When ZrCo5 (P6/mmm) is calculated with RPA@PBEsol (remark: doubtful: it includes the strain energy of another functional's geometry), the energy relative to the F-43m structure is 44.55 meV/atom.